Computed values

paraelectric LiNbO₃ by LDA -> electron effective mass 0.57 mₑ
GaAl2AsSb2 in Imm2 by LDA -> electron effective mass 0.15 mₑ